When Sb incorporated on the S sublattice (Sb(S)) (site 2 of 2) in In3ScS6 (space group No. 146) (1/18 substitution) is calculated with r²SCAN, the lattice parameter a is 6.566 Å, the cell parameter along the c axis is 18.05 Å, the average bond length at the dopant site (4 nearest neighbors) is 2.893 Å and the atomic volume change ΔΩ/Ω0 is 2.835 %.

We ran r²SCAN on vanadium incorporated on the Ta sublattice (site 1 of 3) in MoTa6C7 (space group No. 12) (1/18 substitution) and found that its lattice parameter a is 10.43 Å, its unit-cell parameter b is 3.132 Å, its cell parameter along the c axis is 9.423 Å, its average bond length at the dopant site (6 nearest neighbors) is 2.198 Å and its atomic volume change ΔΩ/Ω0 is -0.707 %.

We ran r²SCAN on Nb substituting for Ta in a sheet of TaMoS2Te2 (1 in 6) and found that its lattice parameter a is 3.466 Å, its unit-cell parameter b is 6.004 Å, its distance between the outermost atomic planes is 3.344 Å, its average bond length at the dopant site (3 nearest neighbors) is 2.452 Å and its ΔA_atom/A_atom is 0.039 %.

We ran r²SCAN on Sc4GeC2Bi (space group P-6m2) and found that its lattice parameter a is 3.403 Å and its cell parameter along the c axis is 14.22 Å.

We ran GGA-PBEsol on AlCu6Ti3 (space group No. 38) and found that its lattice parameter a is 4.242 Å, its unit-cell parameter b is 4.246 Å and its cell parameter along the c axis is 14.59 Å.

We ran r²SCAN on Cu incorporated on the Ru sublattice (Cu(Ru)) (site 3 of 3) in CoRu3Ca2B4 (space group No. 115) (1/12 substitution) and found that its lattice parameter a is 3.850 Å, its cell parameter along the c axis is 9.864 Å, its average bond length at the dopant site (4 nearest neighbors) is 2.128 Å and its atomic volume change ΔΩ/Ω0 is -1.437 %.

When Cd incorporated on the vanadium sublattice (Cd(V)) (12-fold site) in V3B2 (space group No. 127) (1/18 substitution) is calculated with r²SCAN, the lattice parameter a is 5.736 Å, the cell parameter along the c axis is 3.027 Å, the average bond length at the dopant site (12 nearest neighbors) is 2.572 Å and the atomic volume change ΔΩ/Ω0 is 1.979 %.

We ran r²SCAN on Au incorporated on the In sublattice (Au(In)) in chalcopyrite InAgS2 (1/8 substitution) and found that its lattice parameter a is 5.832 Å, its cell parameter along the c axis is 11.42 Å and its atomic volume change ΔΩ/Ω0 is -1.246 %.

We ran r²SCAN on Si substituting for N in rock-salt YN (space group Fm-3m) (1 in 27) and found that its lattice parameter a is 4.933 Å, its average bond length at the dopant site (6 nearest neighbors) is 2.640 Å and its atomic volume change ΔΩ/Ω0 is 2.319 %.

We ran r²SCAN on vanadium incorporated on the Pd sublattice in AlPd (space group No. 198) (3.12% V-doped) and found that its lattice parameter a is 4.871 Å, its average bond length at the dopant site (13 nearest neighbors) is 2.805 Å and its atomic volume change ΔΩ/Ω0 is 0.437 %.

We ran r²SCAN on ordered Mo0.5W0.5O3 (space group No. 99) and found that its lattice parameter a is 5.295 Å and its cell parameter along the c axis is 4.014 Å.

We ran r²SCAN on Li substituting for Si in ZrSiO4 (space group I41/amd) (1 in 6) and found that its lattice parameter a is 6.634 Å, its cell parameter along the c axis is 6.078 Å, its average bond length at the dopant site (4 nearest neighbors) is 1.768 Å and its atomic volume change ΔΩ/Ω0 is 1.718 %.

We ran GGA-PBEsol on Co2TiSc (space group No. 225) and found that its lattice parameter a is 6.005 Å, its crystallographic density Dx is 6.463 g cm⁻³, its nearest-neighbor distance averaged over all atoms is 2.600 Å and its mean nearest-neighbour (NN) distance of titanium for a coordination number of 8 is 2.600 Å.

We ran r²SCAN on Na substituting for Ca in CaNbO3 (space group R3c) (1 in 6) and found that its lattice parameter a is 5.589 Å, its cell parameter along the c axis is 13.64 Å, its average bond length at the dopant site (6 nearest neighbors) is 2.653 Å and its atomic volume change ΔΩ/Ω0 is -0.862 %.

When S incorporated on the Se sublattice (S(Se)) (site 2 of 4) in WTaSe2Te2 (space group No. 156) (1/12 substitution) is calculated with r²SCAN+rVV10, the lattice parameter a is 3.486 Å, the cell parameter along the c axis is 27.15 Å, the average bond length at the dopant site (3 nearest neighbors) is 2.474 Å and the atomic volume change ΔΩ/Ω0 is -0.536 %.

We ran GGA-PBEsol on Al substituting for Hg in EuHgSnS4 (space group Ama2) (1 in 4) and found that its lattice parameter a is 10.12 Å, its unit-cell parameter b is 10.08 Å, its cell parameter along the c axis is 6.586 Å, its average bond length at the dopant site (4 nearest neighbors) is 2.299 Å and its atomic volume change ΔΩ/Ω0 is -0.745 %.

We ran GGA-PBEsol on Hg incorporated on the Cu sublattice (Hg(Cu)) in CuAs3O8 (space group No. 12) (1/4 substitution) and found that its lattice parameter a is 8.155 Å.

We ran r²SCAN on Se incorporated on the As sublattice (Se(As)) in Ga6N2P3As (space group No. 156) (1/4 substitution) and found that its lattice parameter a is 3.681 Å, its cell parameter along the c axis is 18.06 Å, its average bond length at the dopant site (4 nearest neighbors) is 2.472 Å and its atomic volume change ΔΩ/Ω0 is 0.643 %.

We ran r²SCAN on Cd incorporated on the Lu sublattice (Cd(Lu)) in Lu2C3N6 (space group No. 167) (1/8 substitution) and found that its lattice parameter a is 6.249 Å, its cell parameter along the c axis is 29.59 Å, its average bond length at the dopant site (6 nearest neighbors) is 2.361 Å and its atomic volume change ΔΩ/Ω0 is -0.163 %.

We ran r²SCAN on V2Ni2SrO8 (space group No. 148) and found that its lattice parameter a is 4.968 Å and its cell parameter along the c axis is 21.57 Å.

We ran r²SCAN on cubic perovskite SnBaO3 and found that its lattice parameter a is 4.136 Å, its crystallographic density Dx is 7.138 g cm⁻³, its nearest-neighbor distance averaged over all atoms is 2.239 Å and its mean nearest-neighbour (NN) distance of tin for a coordination number of 6 is 2.068 Å. When SnBaO3 (Pm-3m) is measured, a = 4.116 Å (cubic perovskite) and the density is 7.24 g/cm³.

We ran r²SCAN on F incorporated on the O sublattice (F(O)) (site 4 of 4) in Sn2TaBa3O9 (space group No. 123) (1/18 substitution) and found that its lattice parameter a is 4.168 Å, its cell parameter along the c axis is 12.73 Å, its average bond length at the dopant site (2 nearest neighbors) is 2.295 Å and its atomic volume change ΔΩ/Ω0 is 2.597 %.

We ran r²SCAN on Y2Co3Ge (space group P63/mmc) and found that its lattice parameter a is 5.217 Å and its cell parameter along the c axis is 7.869 Å.

When In3Sc4YN8 (space group No. 8) is calculated with r²SCAN, the lattice parameter a is 10.30 Å, the unit-cell parameter b is 4.630 Å and the cell parameter along the c axis is 9.205 Å.

We ran GGA-PBEsol on SnIn2Br2I2 (space group No. 2) and found that its lattice parameter a is 4.329 Å, its unit-cell parameter b is 8.036 Å and its cell parameter along the c axis is 8.115 Å.

When Sb incorporated on the Te sublattice (Sb(Te)) (next to 4 Ag and 2 Bi) in BiAg3Te4 (space group No. 12) (1/12 substitution) is calculated with r²SCAN, the lattice parameter a is 11.78 Å, the unit-cell parameter b is 8.501 Å, the cell parameter along the c axis is 4.439 Å, the average bond length at the dopant site (6 nearest neighbors) is 3.000 Å and the atomic volume change ΔΩ/Ω0 is -0.562 %.

When In incorporated on the Si sublattice (In(Si)) in sinoite (Si2N2O) (1/16 substitution) is calculated with r²SCAN, the lattice parameter a is 9.006 Å, the unit-cell parameter b is 5.531 Å, the cell parameter along the c axis is 4.910 Å, the average bond length at the dopant site (4 nearest neighbors) is 2.043 Å and the atomic volume change ΔΩ/Ω0 is 3.025 %.

When Nb incorporated on the Hf sublattice (Nb(Hf)) (next to 4 C and 1 N) in Hf8C4N3 (space group No. 12) (1/16 substitution) is calculated with r²SCAN, the lattice parameter a is 9.148 Å, the unit-cell parameter b is 9.152 Å, the cell parameter along the c axis is 6.469 Å, the average bond length at the dopant site (5 nearest neighbors) is 2.264 Å and the atomic volume change ΔΩ/Ω0 is -0.664 %.

We ran r²SCAN on HfZr3Pd2 (space group P4mm) and found that its lattice parameter a is 3.316 Å, its cell parameter along the c axis is 10.83 Å, its crystallographic density Dx is 9.273 g cm⁻³, its nearest-neighbor distance averaged over all atoms is 2.886 Å and its mean nearest-neighbour (NN) distance of hafnium for a coordination number of 14 is 3.152 Å.

We ran r²SCAN on In substituting for Ge (6-fold site) in Ta10Ge7 (space group P-31m) (1 in 14) and found that its lattice parameter a is 7.770 Å, its cell parameter along the c axis is 5.438 Å, its average bond length at the dopant site (6 nearest neighbors) is 2.662 Å and its atomic volume change ΔΩ/Ω0 is 1.402 %.

We ran r²SCAN on W incorporated on the Ta sublattice (W(Ta)) in Ga2NbTa2 (space group No. 127) (1/12 substitution) and found that its lattice parameter a is 6.861 Å, its cell parameter along the c axis is 3.495 Å, its average bond length at the dopant site (6 nearest neighbors) is 2.665 Å and its atomic volume change ΔΩ/Ω0 is -0.519 %.

We ran r²SCAN on Co substituting for Pd (10-fold site) in CaPd12 (space group P6/mmm) (1 in 36) and found that its lattice parameter a is 5.226 Å, its cell parameter along the c axis is 9.003 Å, its average bond length at the dopant site (10 nearest neighbors) is 2.624 Å and its atomic volume change ΔΩ/Ω0 is -0.491 %.